Calculated properties

PBEsol+SOC predicts that tetragonal Fe2Pd3Zn in P4/mmm, tetragonal has a net magnetic moment μ of 1.11 μ_B/atom.

SCAN gives B2 MnPd (+1.2% biaxial strain in the (001) plane) (remark: not the ground state) a net magnetic moment μ of 2.26 μ_B/atom.